First-principles data

- In2Al3PAs4 (space group I-4m2), at 6 GPa: HSE06 calculated band gap 1.9 eV
- RbTlGe2Cl6 (space group R3, rhombohedral): HSE06 (remark: without LO-TO splitting) maximum zone-center phonon frequency (no LO-TO splitting) 311 cm⁻¹